N vacancy with added H and F near the interface of Al2O3 on GaN(0001), 1.5 Å into the GaN from interface 1, the Ga face, (0001), of GaN against Al2O3 | DFT-HSE06 (remark: one site in one model; its depth differs with its charge; this method missed its lab check) | energy of the +3/+1 transition level relative to the valence-band edge of GaN: 1.87 eV
bare θ-TaN(0001), ending in Ta, O atom (in C6MoO6; bonded to C; one of 2 alike) of reacted Mo(CO)6 (split into C5MoO5 (on Ta) and CO (on Ta)), coverage 1.12 per nm² | RPBE ΔSCF on r2SCAN+rVV10 geometries (remark: not checked against measurements; the surface is metastable, as it has a lower form; other products may be lower; a charge-transfer final state, so the main line may lie higher) | core-level shift (CLS) of O 1s, after addition of the surface's pre-adsorption work function, with respect to O bound to C in the free hexacarbonylmolybdenum(0) molecule: -2.04 eV
adsorbed Mo monomer on a pseudomorphic Cu double layer on Pt(111) | DFT-PBEsol (remark: the same calculation in r2SCAN+rVV10 missed its lab check on metal adatoms; the adatom is metastable, as it's lower once it enters or rearranges the surface; it's partly embedded in the top layer; functionals disagree on its spin; the added element's arrangement is assumed) | adsorption energy relative to the free atom (negative = bound): -3.738 eV
Ti (space group P6_3/mmc, #194), Ir on Ti's site at the top of the slip by 1/3[-12-10] on (10-10) | PBEsol on r2SCAN geometries (remark: not checked against measurements; the reference site may not be converged) | E_seg at the site nearest the fault plane, negative for binding: -0.322 eV | minimum segregation energy among sites near the fault, negative if attractive: -0.489 eV
α-quartz SiO2 (space group P3_221, #154), C(O)-P(Si), in its lowest form at each charge | DD-r2SCAN (remark: the supercell may bias an open shell's anisotropy; not checked against measurements) | lowest principal elastic dipole moment at charge +1 and EF = Ev (positive sign: defect expands the lattice): -2.6 eV | intermediate principal value of the force dipole tensor (elastic dipole, positive for dilation of the crystal) in the +1 charge state, EF at the valence band top: -1.4 eV | elastic dipole tensor, max. principal value (q = +1, EF at VBM, > 0 for expansion): 3.9 eV
the gas-phase protolysis Ru(CH3)Cp(CO)2 + HCOOH → Ru(HCOO)Cp(CO)2 + CH4 | ωB97M-V//ωB97X-D3(BJ) | Eckart κ(T) for the highest transition state at T = 100 °C: 1.5 | Eckart κ(T) for the highest transition state at T = 200 °C: 1.3 | Eckart κ(T) for the highest transition state at T = 300 °C: 1.2 | Eckart κ(T) for the highest transition state at T = 400 °C: 1.1
amorphous mixed oxide of indium, gallium and zinc in the atomic proportions 5:1:6, O atom (bonded to 1 In, 1 Ga and 2 Zn; 3.44 Å from the defect) at an O vacancy holding two H (charge 0; as two H on metals; the missing O was bonded to 4 Zn; nearest metals Zn at 1.9 Å, Zn at 1.9 Å, Zn at 1.9 Å, Zn at 2.2 Å and Ga at 3.5 Å) | LAK on r2SCAN geometries (remark: such values missed their lab check; a learned potential made the glass) | ¹⁷O C_Q: -1.27 MHz
wurtzite AlN (space group P63mc), Be on Al's site next to a vacancy of Al, in its lowest form at each charge | DFT-HSE06 (remark: the spin is unsure; not checked against measurements) | hydrostatic strain-induced shift in formation energy for charge state q = 0 at ΔV/V = -1.5%: 31 meV | hydrostatic strain-induced shift in formation energy for charge state q = 0 at ΔV/V = +1.5%: -47 meV | E_form(ε_biax = -2%) − E_form(ε_biax = 0), (001) plane, q = 0: -73 meV | E_form(ε_biax = +2%) − E_form(ε_biax = 0), (001) plane, q = 0: -82 meV | formation enthalpy change of the defect in charge state 0 with uniaxial loading along [100] to -1% strain, preferred orientation: -9 meV | formation enthalpy change of the defect in charge state 0 with uniaxial loading along [100] to +1% strain, preferred orientation: -8 meV
diamond-cubic Ge, B(Ge)-Bi(Ge), in its lowest form at each charge | DFT-HSE06 | P_min (q = 0), lowest principal value of the elastic dipole tensor Pij (P > 0 for expansion): -3.7 eV | middle principal value of the elastic dipole tensor Pij at q = 0 (positive = expands the crystal): -3.7 eV | elastic dipole tensor, max. principal value (q = 0, > 0 for expansion): -1.6 eV
MgSiO3 (amorphous), reaction Si-O + HCl → Si-Cl + H-O of one molecule with one Si-O bond, at one 1.55 Å bond picked for a low transition state, with the attacked Si bonded to 4 O, and the leaving O to 1 Si and 1 Mg at an angle of 151° to the bond | PBE0-D3(BJ) on r2SCAN+rVV10 geometries (remark: a learned potential made the glass) | calculated zone-centre energy gap of the cell prior to the molecule's arrival: 6.18 eV
an O vacancy near the interface of amorphous Al2O3 on amorphous SiO2, 0.9 Å into the amorphous SiO2 from interface 1, total charge 0, reaction: Si-Si + H2O → Si-OH + H-Si | RPBE (remark: one path at one site in one model; an end point may not be fully relaxed; more than one step, with one saddle converged; not checked against measurements) | ETS − E(site⁰) − E(H2O, gas): 2.25 eV
ruthenium silicide RuSi (space group Pm-3m, #221), vacancy-mediated migration of Ag, on Ru's site, paired with a vacancy of Ru | RPBE on r2SCAN geometries (remark: not checked against measurements; may not be converged with the cell's size) | solute–vacancy binding energy (positive = attractive): 0.31 eV